formula, space group, functional, result
orthorhombic intermetallic Sc3Ag, "Imma, #74", r2SCAN, plasma frequency 1.36 eV; rms Fermi velocity 2.18 ×10⁵ m/s; resistivity times mean free path 64.1 ×10⁻¹⁶ Ω m²; lowest plasma frequency 1.23 eV; highest plasma frequency 1.58 eV; resistivity times mean free path along best axis 46.6 ×10⁻¹⁶ Ω m²
monoclinic BiSb2Sc4Se, "P2/m, #10", r2SCAN, plasma frequency 3.40 eV; rms Fermi velocity 5.99 ×10⁵ m/s; resistivity times mean free path 25.7 ×10⁻¹⁶ Ω m²; lowest plasma frequency 3.34 eV; highest plasma frequency 3.44 eV; resistivity times mean free path along best axis 25.0 ×10⁻¹⁶ Ω m²
rhombohedral Ca4HfNb3N8 (calcium hafnium niobium nitride), "R-3m, #166", r2SCAN, plasma frequency 4.16 eV; rms Fermi velocity 5.23 ×10⁵ m/s; resistivity times mean free path 15.7 ×10⁻¹⁶ Ω m²; lowest plasma frequency 3.20 eV; highest plasma frequency 4.57 eV; resistivity times mean free path along best axis 13.2 ×10⁻¹⁶ Ω m²
rhombohedral intermetallic ScCoRh2Ga4, "R-3m, #166", r2SCAN, plasma frequency 3.21 eV; rms Fermi velocity 3.86 ×10⁵ m/s; resistivity times mean free path 20.0 ×10⁻¹⁶ Ω m²; lowest plasma frequency 1.66 eV; highest plasma frequency 3.76 eV; resistivity times mean free path along best axis 14.9 ×10⁻¹⁶ Ω m²
orthorhombic intermetallic BaTi3Bi4, "Fmmm, #69", r2SCAN+rVV10, plasma frequency 2.31 eV; rms Fermi velocity 4.03 ×10⁵ m/s; resistivity times mean free path 37.2 ×10⁻¹⁶ Ω m²; lowest plasma frequency 0.49 eV; highest plasma frequency 2.83 eV; resistivity times mean free path along best axis 25.1 ×10⁻¹⁶ Ω m²
orthorhombic intermetallic BaSr3Pt, "Pmn21, #31", r2SCAN+rVV10, plasma frequency 1.69 eV; rms Fermi velocity 3.07 ×10⁵ m/s; resistivity times mean free path 56.5 ×10⁻¹⁶ Ω m²; lowest plasma frequency 1.25 eV; highest plasma frequency 2.04 eV; resistivity times mean free path along best axis 39.7 ×10⁻¹⁶ Ω m²
ScZr2Ni4Ge4, Immm, r2SCAN, plasma frequency 2.29 eV; rms Fermi velocity 2.29 ×10⁵ m/s; resistivity times mean free path 26.6 ×10⁻¹⁶ Ω m²; lowest plasma frequency 1.60 eV; highest plasma frequency 2.64 eV; resistivity times mean free path along best axis 19.2 ×10⁻¹⁶ Ω m²
monoclinic Rb2K2Hg2O (rubidium potassium mercury oxide), "C2/m, #12", r2SCAN, plasma frequency 2.03 eV; rms Fermi velocity 4.55 ×10⁵ m/s; resistivity times mean free path 57.0 ×10⁻¹⁶ Ω m²; lowest plasma frequency 0.84 eV; highest plasma frequency 3.18 eV; resistivity times mean free path along best axis 24.4 ×10⁻¹⁶ Ω m²
Sn3PSe2, I4/mmm, r2SCAN+rVV10, plasma frequency 4.13 eV; rms Fermi velocity 6.78 ×10⁵ m/s; resistivity times mean free path 20.9 ×10⁻¹⁶ Ω m²; lowest plasma frequency 2.42 eV; highest plasma frequency 4.76 eV; resistivity times mean free path along best axis 15.9 ×10⁻¹⁶ Ω m²
monoclinic CO3Ti8, "C2/m, #12", r2SCAN, plasma frequency 2.78 eV; rms Fermi velocity 2.70 ×10⁵ m/s; resistivity times mean free path 18.4 ×10⁻¹⁶ Ω m²; lowest plasma frequency 2.36 eV; highest plasma frequency 3.37 eV; resistivity times mean free path along best axis 13.5 ×10⁻¹⁶ Ω m²
PuICl, P3m1, r2SCAN+rVV10, plasma frequency 0.85 eV; rms Fermi velocity 1.04 ×10⁵ m/s; resistivity times mean free path 82.6 ×10⁻¹⁶ Ω m²; lowest plasma frequency 0.17 eV; highest plasma frequency 1.04 eV; resistivity times mean free path along best axis 56.5 ×10⁻¹⁶ Ω m²
CaInGe, C2/m, r2SCAN, plasma frequency 3.48 eV; rms Fermi velocity 7.06 ×10⁵ m/s; resistivity times mean free path 31.3 ×10⁻¹⁶ Ω m²; lowest plasma frequency 2.31 eV; highest plasma frequency 4.81 eV; resistivity times mean free path along best axis 18.0 ×10⁻¹⁶ Ω m²
CaRh3O4, Pm-3n, r2SCAN, plasma frequency 3.55 eV; rms Fermi velocity 3.33 ×10⁵ m/s; resistivity times mean free path 16.3 ×10⁻¹⁶ Ω m²; spin polarisation of current 10 %
BaLa3Mn4O12, Pmm2, r2SCAN+U, plasma frequency 3.19 eV; rms Fermi velocity 7.49 ×10⁵ m/s; resistivity times mean free path 36.7 ×10⁻¹⁶ Ω m²; lowest plasma frequency 3.16 eV; highest plasma frequency 3.23 eV; resistivity times mean free path along best axis 36.3 ×10⁻¹⁶ Ω m²
tetragonal intermetallic WCrRh6, "P4/mmm, #123", r2SCAN, plasma frequency 5.57 eV; rms Fermi velocity 4.60 ×10⁵ m/s; resistivity times mean free path 8.03 ×10⁻¹⁶ Ω m²; lowest plasma frequency 5.42 eV; highest plasma frequency 5.64 eV; resistivity times mean free path along best axis 7.99 ×10⁻¹⁶ Ω m²
orthorhombic intermetallic SrLa3Co, "Cmmm, #65", r2SCAN, plasma frequency 2.29 eV; rms Fermi velocity 2.24 ×10⁵ m/s; resistivity times mean free path 23.2 ×10⁻¹⁶ Ω m²; lowest plasma frequency 2.24 eV; highest plasma frequency 2.32 eV; resistivity times mean free path along best axis 21.0 ×10⁻¹⁶ Ω m²